First-principles data

Compound & Space group & Case & Theory & Remark & Surface energy [J m⁻²] \\
\hline
BeGeN$_2$ & No. 33 & (100) slab, 10.3-Å-thick slab & HISS & doubtful: it includes the strain energy of another functional's geometry & 2.32 \\
MgLaPt & No. 129 & (100) slab, 8.4-Å-thick slab & DFT-PBEsol & - & 0.96 \\
HfZr$_2$TiN$_2$ & No. 38 & (010) slab, 11.4-Å-thick slab & DFT-PBEsol & - & 2.44 \\
NaSO$_4$ & No. 2 & (001) slab, 17.3-Å-thick slab & DFT (r2SCAN) & - & 0.27 \\
HfRuSi & No. 62 & (010) slab, 6.1-Å-thick slab & DFT-PBEsol & - & 2.70 \\
Ir$_5$ZnAl$_4$ & No. 123 & (101) slab, 11.7-Å-thick slab & DFT (r2SCAN) & - & 2.95 \\
LaY$_2$In & No. 119 & (100) slab, 9.5-Å-thick slab & DFT (r2SCAN) & - & 0.89 \\
Ca$_5$PdAg$_4$ & No. 123 & (110) slab, 5.1-Å-thick slab & hybrid DFT (HSE06) & doubtful: it includes the strain energy of another functional's geometry & 0.56 \\
Tl2HgSnTe4 & I-42m & (100) surface, 4.2 Å film & DFT (r2SCAN) & - & 0.22 \\
Fe7Ni2 & P-3m1 & (0001) surface, 21.9 Å film & DFT (r2SCAN) & - & 2.93 \\
CaLa$_2$Cu$_2$O$_6$ & No. 139 & (101) slab, 7.4-Å-thick slab & r²SCAN+D3(BJ) & - & 1.34 \\
Y$_2$ZrRh$_3$ & No. 164 & (10-10) slab, 16.3-Å-thick slab & DFT (r2SCAN) & - & 1.37 \\
TaNbSi & No. 69 & (110) slab, 4.4-Å-thick slab & DFT (r2SCAN) & - & 2.38 \\
Ca2LaSbO6 & P21/c & (001) surface, 12.3 Å film & DFT (r2SCAN) & doubtful: the cells may differ in a second way, such as a distortion that only some of them made, so their differences needn't come from the stated change & 1.45 \\
Hg2ZnTe3 & I-4m2 & (100) surface, 9.0 Å film & hybrid DFT (HSE06) & - & 0.16 \\
MgPb$_2$Sn$_2$Se$_5$ & No. 44 & (100) slab, 8.3-Å-thick slab & BLYP & doubtful: it includes the strain energy of another functional's geometry & 0.06 \\
IrRh$_2$ & No. 141 & (001) slab, 11.4-Å-thick slab & DFT (r2SCAN) & - & 2.97 \\
HfNbAg & No. 129 & (100) slab, 6.8-Å-thick slab & DFT-PBEsol & - & 2.21 \\
Cd3Zn2S3Te2 & Cm & (010) surface, 8.3 Å film & r²SCAN+D3(BJ)-ATM+SOC & doubtful: it includes the strain energy of another functional's geometry & 0.42 \\
Ca$_2$NF & No. 227 & (001) slab, 7.4-Å-thick slab & PET-MAD-S 1.6 (machine-learned potential) & - & 0.70 \\
FePt2 & P-62m & (10-10) surface, 12.7 Å film & PET-OMat-S (machine-learned potential) & - & 1.75 \\
SrGaTaO$_5$ & No. 15 & (010) slab, 9.2-Å-thick slab & WC & doubtful: it includes the strain energy of another functional's geometry & 2.26 \\
Hg2SeTe & Pmn21 & (110) surface, 8.0 Å film & optB88-vdW & doubtful: it includes the strain energy of another functional's geometry & 0.48 \\
In2GaAl2As5 & C2 & (100) surface, 13.9 Å film & DFT-PBEsol & - & 0.90 \\